- tetragonal Y$_5$GeS$_4$ [I4/m, tetragonal]: GGA-PBEsol square-wire resistivity ρ (w = 8 nm, T = 300 K) 32.3 uOhm cm